## C16H10CoN12 in C2/m, monoclinic
r2SCAN+rVV10 results
1s orbital population per H atom (occupied states): 0.6
centre of gravity of the occupied H 1s states with respect to the top of the valence band: -6.66 eV